Simulation summary

According to HSE06 hybrid DFT, Ga5PAs2Sb2 [Cm] has a computed band gap Eg of 0.89 eV.
According to HSE06 hybrid DFT, Ge substituting for Sb in Au2In2SnSb [P-4m2] (1 in 4) has a substitutional energy of 0.22 eV.
At the GGA-PBEsol level, the (010) face of In3BiTe [P2_1/m] (slab thickness = 4.7 Å) shows an average nearest-neighbor distance of 2.914 angstrom, a separation of the film's two opposite outermost atomic planes of 3.635 angstrom and a minimum nearest-neighbour distance of 2.834 angstrom.
According to r2SCAN+rVV10, InGaAl3N5 [Cm] has a computed widest gap in the density of states around EF of 2.363 eV and a computed E_LUMO − E_HOMO of 2.363 eV.
At the HSEsol level, the (001) face of Zr2InN [Cmcm] (slab thickness = 6.9 Å) (remark: doubtful: it includes the strain energy of another functional's geometry) shows an E_surf of 1.47 J/m².
At the r2SCAN meta-GGA level, Al2Ga2PSb3 [Amm2] shows a crystallographic density Dx of 4.557 g/cm3, an average nearest-neighbor distance of 2.520 angstrom, an a-axis length of 4.238 angstrom, a unit cell dimension b of 8.476 angstrom, a length of lattice vector c of 11.96 angstrom and a mean bond length at the Al site for 4-fold coordination of 2.595 angstrom.
At the HSE06 hybrid DFT level, the (110) surface of WRu2Zn [Fm-3m] (4.3 Å film) shows a density of states within about 0.2 eV of the Fermi energy of 0.595 states/eV per atom.
At the GGA-PBEsol level, substitutional As on the Mg site in bridgmanite (MgSiO3) (1 out of 8) shows a total spin magnetic moment of the cell of 1 μB and a maximum site-projected spin moment of 0.285 μB.
At the GGA-PBEsol level, neutral Li in an interstitial position in ScAuO3 [Cmmm] (30-atom simulation cell) shows a total spin magnetic moment of the cell of 1 μB and a maximum site-projected spin moment of 0.417 μB.
According to r2SCAN meta-GGA, the (010) face of HfGeN2O [Cc] (slab thickness = 6.2 Å) (remark: doubtful: the cells may differ in a second way, such as a distortion that only some of them made, so their differences needn't come from the stated change) has an E_surf of 1.32 J/m².
According to HSE12, the (11-20) face of Ga2Al2NP3 [P3m1] (slab thickness = 3.7 Å) has a computed band gap Eg of 3.43 eV.
According to GW (G₀W₀@PBEsol), ordered Cs0.625Na0.375Te [Cm] (remark: doubtful: the cells may differ in a second way, such as a distortion that only some of them made, so their differences needn't come from the stated change) has a computed band gap Eg of 1.80 eV.
At the DFT-LDA level, a neutral Zn vacancy defect (site 2 of 3) in CdZn5O6 [C222] (24-atom simulation cell) (remark: doubtful: the moment doesn't fit the electron count, so bands are partly filled on this k-mesh) shows a total spin magnetic moment of the cell of 1.793 μB and a maximum site-projected spin moment of 0.359 μB.
At the GGA-PBEsol level, Pd3PtNi4Sn8 [I4mm] shows a density of states within about 0.4 eV of the Fermi energy of 0.381 states/eV per atom.
According to PBEsol+DMFT, Fe2Zr2CSi2 [C2/m] has a max. long-lived d moment (PM state) of 0.156 μB, a largest instantaneous d-electron local moment of 1.672 μB and a quasiparticle mass renormalisation of 1.188.
According to r2SCAN meta-GGA, a neutral H interstitial in HgZn4Se2Te3 [Cm] (30-atom cell) has a maximum host-atom displacement of 0.267 angstrom.